When the symmetric tilt grain boundary in hcp Ti with tilt axis [1-210] and grain boundary plane (30-34) is calculated with r2SCAN + Landauer transport (remark: this method missed its lab check), the spin-up resistance-area product is 5.21 fΩ m² and the spin-down areal resistance is 5.24 fΩ m².

We ran PBEsol + Boltzmann transport with a constant mean free path on SnP (I4mm) (r2SCAN structure) (remark: not checked against measurements) and found that its orbital contribution to the transverse MR ratio (3-axis avg., B·λ = 100 T·nm) is 0.39 %, its orbital contribution to the transverse MR ratio (3-axis avg., B·λ = 1000 T·nm) is 14 %, its orbital magnetoresistance with field parallel to current (average of three axes, B times mean free path = 100 T nm) is 0.083 % and its orbital magnetoresistance with field parallel to current (average of three axes, B times mean free path = 1000 T nm) is 3.2 %.

When the etch step (*NH)2(*O)SiF + HF(g) → (*NH)2SiF2 + *OH (HF breaking the Si-O back bond) on amorphous Si2N2O with 1.7 × 10¹⁴ NH2/cm², 3.4 × 10¹⁴ OH/cm² and 3.4 × 10¹⁴ NH/cm² (at the Si that starts bonded to F at 1.59, O at 1.64, N at 1.69 and N at 1.71 Å, whose 1.64 Å bond breaks, 1.18 nm² cell) is calculated with transition-state theory on rev-vdW-DF2//r2SCAN+rVV10 (remark: r2SCAN+rVV10 missed its lab check on barriers; its edge-sharing tetrahedra may be unusually reactive; one patch of a glass that a learned potential made; one site of one small amorphous model; the surface is metastable, as it has a lower form), the log10 of the reaction rate per free site in s⁻¹ from the gas phase at 1 Torr and 25 °C is -12.2, the log10 of the reaction rate per free site in s⁻¹ from the gas phase at 1 Torr and 250 °C is -5.8, the log10 of the reaction rate per free site in s⁻¹ from the gas phase at 1 Torr and 600 °C is -2.4, the log10 of the forward rate constant (s⁻¹) at 25 °C, starting from the adsorbed reactant is -8.8, the log10 of the forward rate constant (s⁻¹) at 250 °C, starting from the adsorbed reactant is 0.1 and the log10 of the forward rate constant (s⁻¹) at 600 °C, starting from the adsorbed reactant is 4.9.

When LuAlB4 (Pbam) (r2SCAN structure, axes c < a < b) is calculated with LAK + Boltzmann transport with a constant mean free path (remark: not checked against measurements), the orbital contribution to the transverse MR ratio (3-axis avg., B·λ = 100 T·nm) is 4.2 %, the orbital contribution to the transverse MR ratio (3-axis avg., B·λ = 1000 T·nm) is 68 %, the orbital magnetoresistance with field parallel to current (average of three axes, B times mean free path = 100 T nm) is 2.0 % and the orbital magnetoresistance with field parallel to current (average of three axes, B times mean free path = 1000 T nm) is 23 %.

When a phosphorus dopant on a boron site in zinc-blende BAs (charge +1, 1 unpaired electron, no free-carrier scattering, 1e20 defects/cm³) is calculated with PBEsol (partly with r2SCAN force constants) + T-matrix and Boltzmann transport (remark: the same calculation in r2SCAN missed its lab check on dopants that give free carriers; leaves out scattering by the defect's spin or reorientation; rough, as its electronic state depends on the k-points), the κ_L (300 K, defect mass perturbation only) is 696 W/m-K and the lattice thermal conductivity κ_L at room temperature including only the force-constant perturbation of the defect is 140 W/m-K.

We ran ωB97M-V/SMD//B3LYP-D4 on HCl + Zr(OH)3(OZrF3) → ZrF3Cl + Zr(OH)4 (in water) (undissociated molecules at 1 mol/L in pure water, no explicit solvent) (remark: checked against only a few measurements) and found that its reaction Gibbs energy Δ_rG at 25 °C is -3.2 kJ/mol and its reaction electronic energy is 6.1 kJ/mol.

We ran harmonic transition-state theory on RPBE//rev-vdW-DF2 on surface decomposition of SiCl3F* to SiCl3* + F* on the Si termination of tetragonal-phase WSi2(112) (remark: a lower path, on which other bonds change too, may exist; only an estimate, as no saddle converged; the reactant is unbound in this method, so this means little) and found that its log10(k_1/s⁻¹), forward step, T = 200 °C is 0.4, its log10(k_1/s⁻¹), forward step, T = 300 °C is 2.5 and its log10(k_1/s⁻¹), forward step, T = 400 °C is 4.0.

When H_i in a-Ga-Zn-O (Ga:Zn = 5:1) (174-atom sample no. 5, Fermi level at the conduction band minimum, against ½H2) is calculated with DFT-HSE06 (remark: a learned potential made the glass; not checked against measurements), the formation energy at the most stable site in charge state +1 is -0.16 eV, the minimum formation energy across sites in the -1 charge state, excluding non-hydride configurations at -1 is 0.02 eV and the defect formation energy at the lowest-energy site (q = -1, OH beside two trapped electrons) is -0.16 eV.